First-principles data

r2SCAN + dilute-defect thermodynamics predicts that PdAl (space group P213) (0.2 at.% excess Al) (remark: this method missed its lab check on diffusion in compounds) has an E$_{a}$ = E$_{f}$ + E$_{m}$ for diffusion by the Pd interstitial mechanism at 300 °C, effective value of 4.89 eV.